Simulation summary

When an O atom (bonded to 1 In and 2 Ga; 3.89 Å from the defect) at an O vacancy holding one H (charge +1; as H on metal; the missing O was bonded to 3 In and 1 Zn; nearest metals In at 1.8 Å, In at 2.5 Å, In at 2.8 Å, In at 2.9 Å and Zn at 3.0 Å) in InGaZnO4 (amorphous, low density, 5.53 g/cm³) is calculated with HSE06 on r²SCAN geometries (remark: such values missed their lab check; a learned potential made the glass), the NQCC C_Q for ¹⁷O is 6.43 MHz. When a Cl atom (in Cl3Ti; bonded to Ti) of reacted TiCl4 (split into Cl3Ti (on O and Ru) and Cl (on Ru)) on (0001) face of ruthenium with 25% of its hcp hollows filled by oxygen in a 2×2 superstructure (coverage 0.99 per nm²) is calculated with r²SCAN ΔSCF on r²SCAN+rVV10 geometries (remark: its lab check passed, but had no case like this; other products may be lower), the BE(Cl 2p3/2) relative to the Fermi edge with single-line experimental calibration is 198.11 eV. When bis(ethylbenzene)molybdenum adsorbed on a full inhibitor layer of acetic acid (bound by AcOH → C2H3O2* + ½ H2; 7.4 per nm²) on clean tungsten (110) surface (1.48 nm² cell, gas at 10 Pa) is calculated with transition-state theory on optB88-vdW//r²SCAN+rVV10 (remark: not checked against measurements; with estimated vibrations), the log10(equilibrium coverage) of the molecularly adsorbed species at 250 °C, as a fraction of sites and with reactions neglected is -6.5. When a SrRuO3/t-BaTiO3 (P4mm)/SrRuO3 (001) junction with RuO2-terminated electrodes at zero bias (short circuit) (17 cation planes thick, ending in BaO, at -3% biaxial strain, cubic perovskite SrRuO3 strained to fit the film, abrupt single-domain model) is calculated with RPBE on r²SCAN+rVV10 geometries (remark: not checked against measurements; sensitive to the k-mesh; sensitive to spin; carriers spilled into the film in r2SCAN+rVV10, so barriers and fields reflect a pinned band edge, not the interface), the out-of-plane electric field E_z inside the film (negative if antiparallel to P) is -3.9 MV/cm. When an ordered monolayer of the silanetriol C18H40O3Si (O-H* + R-Si(OH)3 → O-Si(OH)2R* + H2O, R = octadecyl) on 4H-SiC(0001), with one OH on each top Si atom (4.07 molecules per nm², 1 per cell) is calculated with BEEF-vdW on rev-vdW-DF2 geometries (remark: not checked against measurements; on the hexagonally stacked one of this polytype's two terraces; the silanes aren't cross-linked), the energy of reaction per attached molecule starting from the unfunctionalised substrate and the gas (negative if downhill) is -1.06 eV. We ran r²SCAN on the complex formed by a substitutional Ti impurity at the Si site and a substitutional B impurity at the Si site in beta-Si3N4 (P63/m) (charge -1, Cs symmetry, local vibrational mode: the 2nd highest of 3, in a phonon gap) and found that its fraction of the mode's kinetic energy on one N atom 1.61 Å from the defect B atom is 0.27, its fraction of the mode's kinetic energy on one N atom 1.60 Å from the defect B atom is 0.25, its KE(defect B)/KE(mode) is 0.14 and its fraction of the mode's kinetic energy on one N atom 1.67 Å from the defect B atom is 0.04. When a Ga atom (bonded to 5 O; to 6 O without the defect; 2.59 Å from the defect) at interstitial H (charge -1; as H on metal; nearest metals Ga at 1.6 Å, Ga at 1.7 Å, Ga at 2.5 Å, Ga at 2.6 Å and Ga at 3.2 Å) in amorphous Ga2O3 is calculated with r²SCAN (remark: not checked against measurements; a learned potential made the glass; usually not the lowest form at this charge; without the cell's charged background, about 0.2 eV higher per unit of positive charge; with the core hole its sign may differ), the Ga 1s BE shift (initial state only) vs. mean Ga BE of the defect-free film is -0.04 eV and the ΔE_B(Ga 1s, initial state) with respect to the same site in the defect-free cell is -0.07 eV. We ran RPBE ΔSCF on r²SCAN+rVV10 geometries on a C atom (bonded to 3 H and N; C-N 1.35 Å; one of 2 alike) of intact adsorbed ZrCp(NMe2)3 on Ir(111)-(2×2)-O (θ = 1/4, fcc sites) (coverage 0.98 per nm²) (remark: its lab check passed, but had no case like this) and found that its BE(C 1s) relative to the Fermi edge with single-line experimental calibration is 284.70 eV. When a 3-atom Ag cluster on bare TiN(111), ending in Ti (lowest form found, unreacted with the surface) is calculated with RPBE (remark: the same calculation in r2SCAN+rVV10 missed its lab check; the slab's magnetism may be an artefact), the formation energy per atom relative to the bulk metal is -0.51 eV and the binding energy per atom relative to free atoms (positive = bound) is 2.52 eV. When interstitial F segregated to the Al3Sc(111)/α-quartz SiO2(0001) interface with O termination of the SiO2 (one solute atom per 0.87 nm², matched at 3:4 surface cells, rotated by 30°, SiO2 strained by 1.7% and 1.7%) is calculated with r²SCAN (remark: this method missed its lab check; an idealized interface, with no sites tried inside the SiO2; the partner has distorted; a lower structure may exist; the conductor would break within itself first; the fracture surfaces are metastable; the bare oxygen-rich face may have a lower form), the Rice-Wang change in cleavage work per impurity atom (negative when embrittling), impurity left on the Al3Sc side of the cleaved interface is 0.38 eV and the ΔW_sep (solute on the Al3Sc fracture surface) is 0.07 J/m^2. We ran r²SCAN on solute W atoms in TiSi2 (Fddd) (rich limits set by the pure elements or spontaneous vacancies, ignoring other compounds) (remark: not checked against measurements) and found that its equilibrium interstitial diffusion activation energy Q in the Ti-rich limit, measured from its lowest-energy site is 3.92 eV and its equilibrium interstitial diffusion activation energy Q in the Si-rich limit, measured from its lowest-energy site is 5.51 eV. When an N vacancy with added 2 F near the interface of Si3N4 on Si(001) (0.1 Å into the Si from interface 1) is calculated with HSE06 (remark: one site in one model; not checked against measurements), the passivation energy gain relative to 2 free F atoms (positive = bound), for charge +1 both with and without the added atoms is 11.11 eV, the passivation energy gain relative to 2 free F atoms (positive = bound), for charge 0 both with and without the added atoms is 10.74 eV, the passivation energy gain relative to 2 free F atoms (positive = bound), for charge -1 both with and without the added atoms is 10.26 eV, the binding energy (positive if bound) relative to 2 free F atoms (Fermi level at the VBM of Si) is 11.11 eV, the binding energy (positive if bound) relative to 2 free F atoms (Fermi level at mid-gap of Si) is 10.91 eV and the binding energy (positive if bound) relative to 2 free F atoms (Fermi level at the CBM of Si) is 10.41 eV. We ran r²SCAN on a Ga atom (neighbours O at 1.79, 1.83, 1.84 and 1.91 Å; nearest metal Ga at 2.68 Å; 4.39 Å from the defect) at an O vacancy (charge +1; the missing O was bonded to 3 Ga; nearest metals Ga at 1.7 Å, Ga at 2.4 Å, Zn at 3.3 Å, Zn at 3.4 Å and Ga at 3.5 Å) in a-Ga-Zn-O (cation ratio Ga:Zn = 2:1) (remark: a learned potential made the glass; this form is never the stable one in HSE06) and found that its s-projected atomic spin population (PAW sphere) is 0.004 electrons, its n_p↑ − n_p↓ within the atomic PAW sphere is 0.004 electrons and its d-projected spin population within the atomic PAW sphere is 0.001 electrons. We ran r²SCAN-D4//rev-vdW-DF2 on solid Cu(C4H2Cl6N3)2 (C4H2Cl6N3 has SMILES N=C(N=C([NH-])C(Cl)(Cl)Cl)C(Cl)(Cl)Cl) (molecular crystal, space group P-1, 1 formula unit per primitive cell) (remark: the same calculation in rev-vdW-DF2 missed its lab check on differences between like compounds; melting and decomposition are ignored; this method overstates metal-organics' vapor pressures, on average over tenfold; a very soft mode may overstate the entropy and pressure) and found that its common logarithm of the equilibrium vapor pressure in Pa at 25 °C is -7.6, its common logarithm of the equilibrium vapor pressure in Pa at 200 °C is 2.3, its common logarithm of the equilibrium vapor pressure in Pa at 250 °C is 3.9, its common logarithm of the equilibrium vapor pressure in Pa at 300 °C is 5.2 and its subl. temp. (VP = 1 mmHg) is 469 K. When the gas-phase ion-pair formation e⁻ + nPrOH → CH2CH2OH⁺ (rearranged) + CH3⁻ + e⁻ (parent molecule: 1-propanol) is calculated with PBE0-D3(BJ)//ωB97X-D3(BJ) (remark: not checked against measurements), the minimum energy thermochemically required for the reaction at 0 K is 10.17 eV. When Mg3Ni2Ga (Fd-3m) (r2SCAN structure) is calculated with PBEsol, the ρ₀ × λ, isotropic constant electron mean free path is 15.2 ×10⁻¹⁶ Ω m². We ran r²SCAN ΔSCF on r²SCAN+rVV10 geometries on a surface Al atom (bonded to 6 Ni and 3 Al, and to Cl of the adsorbate; 0.2 Å above the adsorbate-free surface's top heavy atom) beside reacted GaCl3 (split into Cl2Ga (on Al and Ni) and Cl (on Al and Ni)) on bare NiAl (110) substrate (coverage 1.08 per nm²) (remark: its lab check passed, but had no case like this; its calibration, in a metal, may not carry over; other products may be lower) and found that its BE(Al 2p3/2) relative to the Fermi edge with single-line experimental calibration is 72.94 eV. We ran r²SCAN with semicore states on an O atom (bonded to 2 In and 2 Zn at 2.05 to 2.24 Å) in amorphous In-Zn oxide (In:Zn = 1:3) (defect-free, quenched sample 3) (remark: such values missed their lab check; a learned potential made the glass) and found that its NQCC C_Q for ¹⁷O is 3.04 MHz. When AlCl3 adsorption on fluorinated bixbyite Y2O3(111), bridging F coverage 3.1 nm⁻² (coverage 0.52 per nm², intact) is calculated with r²SCAN+rVV10, the Bader charge on the adsorbate (net, positive for electron loss) is -0.01 e and the shift in the local vacuum level above the surface upon adsorption is 0.60 eV. We ran r²SCAN+rVV10 on a polar tetragonal (P4mm) KNbO3(001) slab between the (001) faces of two short-circuited silver electrodes (17 cation planes thick, ending in NbO2, fcc Ag strained to fit the film, abrupt single-domain model, polarity named as it started, at the interface that the polarization points toward) (remark: not checked against measurements; the film lost most of its polarization as it relaxed) and found that its distance between the film's outermost cation plane and the first electrode plane is 2.71 Å, its buckling of the interfacial electrode plane is 0.00 Å, its Bader charge summed over the near half of the electrode, per interface area is 0.62 e/nm², its Bader atomic charge averaged over the film's outermost O atoms is -1.21 e and its height of the film's outermost O atom relative to its last cation plane is 0.23 Å. We ran binary-encounter-Bethe (BEB) theory on Hartree-Fock orbitals with an ωB97M-V threshold on gaseous Si(NMe2)2(NEtMe) (name: bis(dimethylamido)(ethylmethylamido)silicon) (remark: not checked against measurements) and found that its total electron-impact ionization cross section at 8 eV is 0.411 Å², its total electron-impact ionization cross section at 10 eV is 0.943 Å², its total electron-impact ionization cross section at 12 eV is 1.97 Å², its total electron-impact ionization cross section at 15 eV is 4.09 Å², its total electron-impact ionization cross section at 20 eV is 9.98 Å² and its total electron-impact ionization cross section at 30 eV is 19.2 Å². When an ordered monolayer of the phosphonic acid C12H27O3P (R-PO(OH)2 → RPO3* + H2, R = dodecyl) on bare Cu(111) substrate (5.21 molecules per nm², 2 per cell) is calculated with r²SCAN+rVV10 on rev-vdW-DF2 geometries (remark: not checked against measurements), the Φ_bare is 4.95 eV. We ran ωB97X-D3(BJ) on the MoOF4···Si(NH2)(OSiH3)3 pre-reactive complex leading to Mo(OSi(OSiH3)3)(NH2)F4 in the gas phase (singlet; second reactant: a molecular model of an amino group on oxide; surface modeled: silicon oxynitride) and found that its ΔS(298 K, 1 bar) relative to separated reactants is -196.3 J/(mol K) and its net Hirshfeld charge on the first reactant moiety is -0.15 e. When interstitial Mn in diamond cubic Si (Fd-3m) (net spin 5 μB at charge +2 and 4 μB at charge +1) is calculated with HSE06 (remark: such energies were too low in their lab check), the photon energy of vertical emission on electron capture at charge +2, if radiative is 0.67 eV, the vertical optical ionization energy, electron to the conduction band, initial charge state +1 is 0.83 eV, the vertical emission energy for radiative capture of a hole by the defect in charge state +1 is 0.31 eV and the vertical photoionization energy for hole emission from charge state +2 is 0.47 eV. When P21/c HfO2 co-doped with 3.12% Al and 3.12% Gd on the cation sublattice, charge-compensated by vacancies on 1.56% of O sites (stress-free, one quasi-random Hf30AlGdO63 cell) is calculated with r²SCAN+rVV10, the average clamped static dielectric constant is 17.4, the smallest eigenvalue of the static ε_r tensor at zero strain change is 14.8, the second-largest principal static permittivity at constant strain is 18.4 and the largest principal static dielectric constant at fixed strain is 19.0. We ran a collision-limit estimate on ωB97M-V//PBE0-D3(BJ) on the gas-phase reaction Si(nPr)(NMe2)3 → Si(NMe2)3 + nPr (remark: not checked against measurements) and found that its upper-limit estimate of log10(k_∞ / s⁻¹) at T = 200 °C is -20.9, its upper-limit estimate of log10(k_∞ / s⁻¹) at T = 300 °C is -13.6 and its upper-limit estimate of log10(k_∞ / s⁻¹) at T = 400 °C is -8.4. We ran rev-vdW-DF2 on r²SCAN+rVV10 geometries on one Ne atom in reduced-density amorphous SiO2 (at one cell's lowest site, centred 2.91 Å from the nearest atom of the undisturbed glass, closest contact Ne to O 2.93 Å) (remark: not checked against measurements; the glass is a bond-switching model) and found that its solution energy (relative to the free gas, negative if bound) is -0.07 eV. When a bilayer of α-In2Se3-type In2S3 (fourfold side up) on α-In2Se3-type In2S3 (fourfold side down) with its upper layer shifted 1/6 of the cell's long diagonal from AbBcA AbCcA stacking (sites lettered from the bottom, anions in capitals, AbBcA BcAaB is at 1/3) is calculated with r²SCAN+rVV10 (remark: not checked against measurements), the energy relative to AbBcA BcAaB stacking is 54.57 meV per unit cell and the spacing of the atomic planes bounding the van der Waals gap is 3.323 Å. We ran r²SCAN on GaAs (space group F-43m) doped with 6.9×10²⁰ cm⁻³ Se occupying 3.12% of the As sublattice (periodic array of neutral dopants, at the undoped r2SCAN lattice, no spin-orbit coupling) (remark: the same calculation in HSE06 missed its lab check) and found that its ΔE_BM (pristine host, rigid-band model, equal electron density) is 0.798 eV, its Drude effective mass of the dopant-free host with as many conduction electrons, modelled with rigid bands is 0.198 mₑ and its unscreened plasmon energy of the undoped host at matched electron density in the rigid-band approximation (RBA) is 2.19 eV. When an unsupported (100) nanosheet comprising 10 cationic layers of t-Hf0.5Zr0.5O2 (P42/nmc) (indexed on a 3.6 × 3.6 × 5.2 Å cell, Hf and Zr in alternate planes, bare) is calculated with one-shot HSE06 on r²SCAN+rVV10 orbitals and geometries (remark: not checked against measurements; it may have no barrier to the lower form; only metastable; the k-mesh can miss a band edge), the two-surface average ionization energy (IE) is 6.91 eV, the mean electron affinity of the two faces is 1.99 eV and the theoretical band gap (counting any surface states) is 4.92 eV. When a 2-atom molybdenum nucleus on the clean ZrN(100) surface (lowest form found, unreacted with the surface) is calculated with r²SCAN+rVV10 (remark: this method missed its lab check), the energy released per atom when isolated adatoms aggregate into the cluster (positive if exothermic) is 0.80 eV, the detachment energy of one atom to an isolated adatom is 1.59 eV, the formation energy per atom relative to the bulk metal is 2.50 eV and the binding energy per atom relative to free atoms (positive = bound) is 3.49 eV. When few-layer MoS2 (8 layers, stacked AbA/BcB/CaC/AbA/BcB/CaC/AbA/BcB) (sites lettered from the bottom, anions in capitals) is calculated with optB86b-vdW (remark: not checked against measurements), the mean electrostatic potential at the atomic positions in layer 2 referenced to that in layer 1 (bottom layer counted first) is -50.4 mV, the mean electrostatic potential at the atomic positions in layer 3 referenced to that in layer 2 (bottom layer counted first) is -59.4 mV, the mean electrostatic potential at the atomic positions in layer 4 referenced to that in layer 3 (bottom layer counted first) is -59.5 mV, the mean electrostatic potential at the atomic positions in layer 5 referenced to that in layer 4 (bottom layer counted first) is -59.8 mV, the mean electrostatic potential at the atomic positions in layer 6 referenced to that in layer 5 (bottom layer counted first) is -59.5 mV and the mean electrostatic potential at the atomic positions in layer 7 referenced to that in layer 6 (bottom layer counted first) is -59.7 mV.